With N12, we obtain for ScSbSe2Te (Cm) (remark: doubtful: it includes the strain energy of another functional's geometry) a ΔH_f of -0.81 eV atom⁻¹. Calculations on a (110) film of IrSr2 (roughly 8 Å in thickness, outermost Ir sites occupied by Rh) with HSE06 yield a WF of 2.80 eV. Calculations on a neutral sulfur antisite on the molybdenum site (next to 1 S, 1 Se and 4 Te) in Mo2SSeTe2 (Pm, #6) (36 atoms per supercell) with DSH yield a calculated occupied-unoccupied gap of 0.366 eV, a total spin magnetic moment of the cell of 2 μB and a largest local magnetic moment (spin contribution) of 0.616 μB. Calculations on a sheet of Br2Ti (C2/m, #12) (1L) with HSE06+D3 yield a conduction band minimum below the vacuum level of 4.10 eV. Calculations on iodine incorporated on the selenium sublattice (site 1 of 2) in ordered MoSe0.5Te1.5 (P1, #1) (on 1 of 4 sublattice sites) with HSE06 (remark: doubtful: it includes the strain energy of another functional's geometry) yield an energy of substitution of 1.71 eV. Calculations on ruthenium incorporated on the titanium sublattice (site 2 of 3) in S3Ti2 (R-3, #148) (on 1 of 12 sublattice sites) with HSE06 yield a N(E) within ~0.4 eV of E_F of 0.330 states/eV per atom. Calculations on the (001) surface of Mn3Ni2 (P4/mmm) (7.6 Å film) with PBEsol (remark: doubtful) yield a WF of 4.65 eV. With HSE06, we obtain for a (110) film of NbPd2Pt4 (ca. 11 Å thick, in the ordered crystal's own setting, outermost Pd sites occupied by Zn) a N(E) within ~0.2 eV of E_F of 0.439 states/eV per atom. With rev-vdW-DF2, we obtain for a neutral lanthanum vacancy (site 3 of 5) in AlLa14Y (P4/mmm, #123) (32-atom supercell, referenced to the pure elements) (remark: doubtful: it includes the strain energy of another functional's geometry) an E_form of 1.49 eV. With PBEsol, we obtain for c-N4Zr3 a speed of sound (longitudinal, polycrystalline) of 7.731 km/s, a polycrystalline shear wave velocity of 4.419 km/s and an elastic Debye temperature θ_D of 662.4 K. With PET-OMat-S (machine-learned potential), we obtain for Co3Si2Ge (P-3m1) (remark: doubtful: the cell and its end members may not have kept one structure) a mixing energy relative to CoSi and CoGe in the Pm-3m structure of 24.89 meV atom⁻¹. Calculations on MoNb3Ru2 (P4/mmm, #123) with LDA yield a N(E) within ~0.4 eV of E_F of 0.885 states/eV per atom. Calculations on Ag3Ti2 (I4/mmm, #139) with r2SCAN yield a N(E) within ~0.4 eV of E_F of 0.656 states/eV per atom, a spin polarization around the Fermi energy of 9.79 % and a largest local magnetic moment (spin contribution) of 0.902 μB. With r2SCAN+rVV10, we obtain for BCaRu2Zn2 (P4/mmm, #123) a N(E) within ~0.4 eV of E_F of 0.593 states/eV per atom. Calculations on GaNi2Ti (P4/mmm, #123) with vdW-DF2 yield a N(E) within ~0.4 eV of E_F of 0.828 states/eV per atom. With LDA, we obtain for a sheet of Bi2S3Sb2Se3 (remark: doubtful) a conduction band minimum below the vacuum level of 4.76 eV. Calculations on FeCo4Ni (P3m1) with PET-OMat-S (machine-learned potential) yield a bulk modulus B of 141 GPa. Calculations on the BiCuF2S(100) surface (Cmcm, #63) (film 7.7 angstroms in thickness) with r2SCAN yield an ionisation energy of 5.67 eV. Calculations on AsBi2In6Ti15 (Fmmm, #69) with PET-OMAD-S (machine-learned potential) yield a polycrystalline shear wave velocity of 2.379 km/s and an elastic Debye temperature θ_D of 304.0 K. Calculations on Al2GaInSe3Te (Pm, #6) with SCAN+rVV10 (remark: doubtful: it includes the strain energy of another functional's geometry) yield a mixing energy relative to In3GaTeSe3 and Al3GaTeSe3 in the R3m structure of -13.70 meV atom⁻¹. With LDA, we obtain for the CaCl6CsMn(100) surface (C2, #5) (film 10.4 angstroms in thickness) a conduction band minimum below the vacuum level of 6.06 eV. Calculations on Co2MoPt (I-4m2, #119) with MACE-MPA-0 (machine-learned potential) (remark: without LO-TO splitting) yield a maximum zone-center phonon frequency (no LO-TO splitting) of 205 cm^-1. With PBEsol, we obtain for Ba3SrMg8 (R3m) an a-axis length of 6.500 Å and a unit-cell parameter c of 31.64 Å. With LDA, we obtain for the (11-20) surface of CdIn4As4Se (R3m) (6.5 Å film) a calculated bandgap of 0.60 eV.